First-principles data

Q: What does rev-vdW-DF2 give for CH<sub>2</sub>CH(C)C(CCH)CHC* dissociation into CH<sub>2</sub>CHC(CCH)CHC* and C* on Ru(10-15)?
A: The C-C distance in the transition state (breaking bond) is 2.00 Å, the magnitude of the transition state's imaginary frequency (rigid slab) is 329 cm-1, the net Bader charge on the adsorbate in the transition state is -1.69 e and the zero-point correction to the forward barrier is -0.05 eV.